Simulation summary

Calculations on AgCu₂Sn in P4mm with PET-OMat-S (machine-learned potential) yield a lowest optical phonon at the zone centre (negative if imaginary) of 60.54 cm⁻¹.
Calculations on N₃Ta₂W in Amm2 with SevenNet-0 (machine-learned potential) yield a volume of 10.8 Å³/atom.
With DFT-PBEsol, we obtain for AuInPd₂ in Pmm2 (remark: without LO-TO splitting) a top optical phonon of 185 cm-1.
With MACE-MPA-0 (machine-learned potential), we obtain for AgBaInPd in R3m a volume of 28.3 Å³/atom.
Calculations on WC-type ZrS in P-6m2 with DFT-HSE06 yield a lowest optical phonon at the zone centre (negative if imaginary) of 319.1 cm⁻¹.
With DFT-r2SCAN, we obtain for Ag₂MgSe₄Si in I4̄ an energy of formation of -0.62 eV/atom.
With OFR2, we obtain for Ga₂InMg₂Ru in C2/m (remark: doubtful: the cell and its end members may not have kept one structure) an energy of mixing from Mg2RuGa3 and Mg2RuIn3 in the R-3m structure of 20.46 meV/atom.
With DFT-PBEsol, we obtain for orthorhombic antimony sesquioxide in Pccn a mean electronic relative permittivity of 5.598 and a long-wavelength refractive index (mean over directions) of 2.366. Experiment gives it a refractive index of 2.35 (orthorhombic, at 589 nm).
With DFT-PBEsol, we obtain for GaIO₆Ra in P312 (remark: doubtful: two programs disagree under PBEsol) a birefringence (extraordinary less ordinary index) of -0.098.
With vdW-DF2, we obtain for CuRbS in P6₃/mmc an elastic constant C33 of 53.23 GPa, an elastic constant C44 of 16.31 GPa, a Poisson's ratio (Hill average) of 0.242, a longitudinal speed of sound in a polycrystal of 4.034 km/s, a transverse speed of sound in a polycrystal of 2.353 km/s and an elastic Debye temperature of 263.2 K.
Calculations on Co₃Fe₂Ge in P3̄m1 with PBEsol+SOC yield a density of states within about 0.2 eV of the Fermi level of 0.911 states/eV per atom, a largest spin moment on one atom of 2.796 μB and a largest orbital moment on one atom, in size of 0.066 μB.
With DFT-r2SCAN, we obtain for ILuMoO₄ in C2/m a mean electron mass of 1.30 m_e.
Calculations on S₃SeSr₅Te in Cm with PET-MAD-S 1.6 (machine-learned potential) yield a transverse speed of sound in a polycrystal of 2.717 km/s and an elastic Debye temperature of 288.0 K.
Calculations on Heusler Rh2CuSn in Fm-3m with DFT-PBEsol yield a bulk modulus of 205 GPa.
With TPSS, we obtain for CNZr₄ in Cmmm (under biaxial strain of +2% in the (010) plane, other dimensions fixed) a density of states within about 0.2 eV of the Fermi level of 0.616 states/eV per atom, an energy relative to the unstrained cell of 16.05 meV/atom and a mean in-plane stress, positive in tension of 7.606 GPa.
With DFT-r2SCAN, we obtain for Al₂AsGa₂N₂Sb in Pmm2 a mean distance from Ga to its 2 nearest neighbours of 2.247 Å.
With rVV10, we obtain for NbCu3 in Pm-3m a density of states within about 0.2 eV of the Fermi level of 1.780 states/eV per atom and a mean Fermi velocity of 1.974 10⁵ m/s.
Calculations on B2 cobalt monoaluminide in Pm3̄m (+3% equibiaxial strain in (111)) with DFT (LDA) yield a lowest optical phonon at the zone centre (negative if imaginary) of 300.3 cm⁻¹.
Calculations on PPd₂ in Fm3̄m (lattice fixed to that of Cu₂P) with DFT (LDA) yield a density of states within about 0.2 eV of the Fermi level of 0.577 states/eV per atom and a mean Fermi velocity of 6.452 10⁵ m/s.
Calculations on Sc4HfRu in P4/mmm with DFT-HSE06 (remark: without LO-TO splitting) yield a top optical phonon of 312 cm-1.
Calculations on TiZnZr₂ in P4₂/mmc (lattice fixed to that of Zr₂TiAu) with DFT-PBEsol yield a resistivity from phonons at 300 K (in the basal plane) of 44.22 μΩ cm, a resistivity from phonons at 300 K (along c) of 53.06 μΩ cm, an electron-phonon coupling constant λ of 0.481 and an electrons' mean free path at 300 K of 4.199 nm.
Calculations on CuMgRbSe₂ in Cmme with DFT (LDA) yield a computed band gap of 1.78 eV.
With DFT-r2SCAN, we obtain for CaHfN₂ in P4/nmm a mean electronic relative permittivity of 5.997, a long-wavelength refractive index (mean over directions) of 2.449 and a lowest optical phonon at the zone centre (negative if imaginary) of 10.37 cm⁻¹.
With DFT-r2SCAN, we obtain for Au₂BO₄Sc in I4̄ a computed band gap of 0.00 eV.